{"compound": "Cl occupying the oxygen site in a-InGaZnO4 cooled from the melt at 270 K/ps", "system": "Fermi level at E_c, reference states 1/2 Cl2 and 1/2 O2, first shell of the O site before defect formation: Ga 1.87 Å, Zn 2.03 Å, Zn 2.05 Å, In 2.26 Å", "method": "DD-PBE0", "remark": "a learned potential made the glass; not checked against measurements; one site in one model; includes a lasting rearrangement of the glass", "ΔE_f (charge +1) [eV]": 2.23, "ΔE_f (charge -1) [eV]": 2.02}
{"compound": "gas-phase reaction e + InF(OH) → In(OH) + F⁺ + 2e", "method": "B2GP-PLYP-D3(BJ)//ωB97X-D3(BJ)", "remark": "not checked against measurements", "0 K thermochemical limit for the reaction [eV]": 20.12}
{"compound": "α-cristobalite SiO2(101) surface with 4.9 single silanols/nm²", "system": "etch step (*O)2SiF2 + NH3(g) → (*O)SiF2(NH2) + *OH (NH3 breaking the Si-O back bond; once the site has reacted with 1 HF), 1.63 nm² surface cell", "method": "RPBE//r2SCAN+rVV10", "remark": "r2SCAN+rVV10 missed its lab check on barriers", "activation barrier relative to the adsorbed reactants [eV]": 1.66, "energy of the transition state with respect to the infinitely separated reactants [eV]": 1.26, "backward activation energy E_a,b [eV]": 0.49}
{"compound": "gaseous Mo(PMe3)⁻", "system": "sextet, anion of: (trimethylphosphine)molybdenum", "method": "PBE0-D3(BJ)//ωB97X-D3(BJ)", "remark": "the quartet is spin-contaminated, so the true gap may differ much", "ΔE_elec (quartet − sextet) [eV]": 0.31}